Task: estimate the DFT (r2SCAN) result for AlWP [I4mm].
Answer: E$_{form}$ -0.32 eV atom⁻¹

Q: What does DFT (r2SCAN) give for Nb$_{2}$SrO$_{4}$ [Pbcm]?
A: The avg. Bader vol. (Sr) is 18.0 Å³, the avg. Bader vol. (Nb) is 11.5 Å³ and the avg. Bader vol. (O) is 13.2 Å³.